Simulation summary

Task: estimate the HSE06 result for a neutral Pd vacancy in RaPdO2 (Cmcm) (32-atom cell) (remark: doubtful: the moment doesn't fit the electron count, so bands are partly filled on this k-mesh).
Answer: calculated widest band gap in the vicinity of the Fermi level 1.517 eV, calculated gap between the highest occupied and lowest unoccupied levels 0.000 eV, total magnetic moment per cell 1 μB and maximum local spin moment 0.276 μB

Task: estimate the TM result for PbRhZrLi (F$\bar{4}$3m, no. 216).
Answer: calculated widest band gap in the vicinity of the Fermi level 1.242 eV and calculated gap between the highest occupied and lowest unoccupied levels 1.242 eV

Q: What does r2SCAN+rVV10 give for Bi-site Sb in BiTeO$_3$I (P2$_1$/c, no. 14) (1 out of 4)?
A: The calculated widest band gap in the vicinity of the Fermi level is 2.550 eV and the calculated gap between the highest occupied and lowest unoccupied levels is 2.550 eV.

Task: estimate the RS-DDH result for neutral interstitial Ge in SnCd$_4$GeO$_8$ (C2/m, no. 12) (28 atoms/cell).
Answer: calculated widest band gap in the vicinity of the Fermi level 1.869 eV and calculated gap between the highest occupied and lowest unoccupied levels 1.869 eV

Task: estimate the HSE06 result for Sn substituting for Ge (site 6 of 7) in Ge7S2Se2Te3 (Cm) (1 in 28).
Answer: calculated widest band gap in the vicinity of the Fermi level 0.595 eV and calculated gap between the highest occupied and lowest unoccupied levels 0.595 eV

Q: What does HSE06 give for Ca substituting for Y in NaYPO4F (C2/m) (1 in 4)?
A: The calculated widest band gap in the vicinity of the Fermi level is 5.985 eV, the calculated gap between the highest occupied and lowest unoccupied levels is 1.132 eV, the total magnetic moment per cell is 1 μB and the maximum local spin moment is 0.449 μB.

Task: estimate the HSE06 result for a neutral H monovacancy in Ca$_5$P$_3$H (P6$_3$/mcm, no. 193) (36 atoms/cell).
Answer: calculated widest band gap in the vicinity of the Fermi level 1.049 eV, calculated gap between the highest occupied and lowest unoccupied levels 1.049 eV, total magnetic moment per cell 1 μB and maximum local spin moment 0.032 μB

Task: estimate the HSE06 result for Na-site Sr in double perovskite WLaMgNaO$_6$ (C2/m, no. 12) (1 out of 4).
Answer: calculated widest band gap in the vicinity of the Fermi level 4.102 eV, calculated gap between the highest occupied and lowest unoccupied levels 0.000 eV, total magnetic moment per cell 1 μB and maximum local spin moment 0.206 μB